First-principles data

Compound; Symmetry; Method; Magnetic moment [μB/atom]
AlCa2Li; No. 225; r2SCAN; 0.0